{"formula": "orthorhombic Ba3Ti2O7 (barium titanium oxide)", "sg": "Fmm2", "xc": "PBEsol", "electron band mass [m0]": 0.84}
{"formula": "Pt3Fe", "sg": "Pm-3m", "case": "on the lattice of Ni3Fe", "xc": "r2SCAN", "net spin moment [μB per atom]": 1.01, "measured": "unstrained Pt3Fe (disordered fcc, Fm-3m): saturation moment per atom = 1 μB (disordered by cold working, low temperature)"}